{"compound": "AlN", "system": "Ni substitutional on Al, -1 charge state with 2 unpaired e⁻", "method": "GGA-PBEsol", "remark": "from a small supercell, whose images affect the defect strongly; sensitive to a small gap between the defect's levels", "Ni–N stretching force constant for the 2 nearest N neighbors [eV/Å²]": 4.9, "Ni–N bond-stretching force constant k (3rd closest N atom) [eV/Å²]": 6.0, "k_stretch(Ni–N) for the 4th nearest N [eV/Å²]": 5.1}